When the recoil ejection of F from the surface of (111) face of silicon with one fluorine atom bonded to each outermost atom (outermost F coordinated to 1 Si of the surface, one run after a 6.78 eV kick straight out along the normal, lateral cell area 1.15 nm², 0 K) is calculated with r2SCAN molecular dynamics, the net upward shift of the fluorine atom 6.83 fs into the trajectory is 0.53 angstrom, the net upward shift of the fluorine atom 15.27 fs into the trajectory is 1.06 angstrom, the net upward shift of the fluorine atom 24.36 fs into the trajectory is 1.50 angstrom, the net upward shift of the fluorine atom 38.66 fs into the trajectory is 2.03 angstrom and the net upward shift of the fluorine atom 57.01 fs into the trajectory is 2.56 angstrom.